Computed values

formula & symmetry & functional & result \\
\hline
zincblende ruthenium carbide & - & HSE06 hybrid DFT & calculated direct gap E$_{g}$^dir 1.75 eV \\
monoclinic strontium lanthanum aluminum oxide Sr$_{6}$La$_{2}$Al$_{4}$O$_{15}$ & Cc & HSE06 hybrid DFT & calculated direct gap E$_{g}$^dir 5.60 eV; mass per unit volume 5.03 g/cc \\